Simulation summary

DFT-r2SCAN predicts that neutral interstitial C in tetragonal Sc₂VPt₉ (P4/mmm, tetragonal) (24-site supercell) has a near-Fermi-level density of states (DOS, window half-width ≈ 0.4 eV) of 0.528 states/eV per atom, an electron spin polarization in an energy window around EF of 26.17 % and a maximum local spin moment of 1.155 Bohr magnetons.
DFT-r2SCAN predicts that In incorporated on the Mg sublattice (14-fold site) in tetragonal Mg₅PdAl (P4/mmm, tetragonal) (on 1 of 20 sublattice sites) has a lattice parameter a of 4.507 Å, a cell parameter along the c axis of 7.039 Å, an average distance from the dopant site to its 14 nearest neighbors of 3.161 Å and a per-atom volume change ΔV/V0 of 0.369 %.